DFT results

r2SCAN+rVV10 run on OH-terminated amorphous SiO2 (4.1 OH nm⁻²), band of the antisymmetric C-H stretch of CH3 bonded to O (6 modes per cell) at the reacting site before the step O-H* + O-Hf(OMe)3* → (O)2Hf(OMe)2* + MeOH (earlier: Hf(OMe)4 monomer binds at O-H and loses OMe as MeOH), 1.5 nm² cell (remark: such values missed their lab check in r2SCAN+rVV10; one small patch, and a learned potential made the glass) finished: mean harmonic wavenumber weighted by IR intensity = 3056 1/cm, Morse-estimated fundamental ν_01 = 2923 1/cm, harmonic wavenumber ν̃ of the deuterated analogue (D instead of H) = 2267 1/cm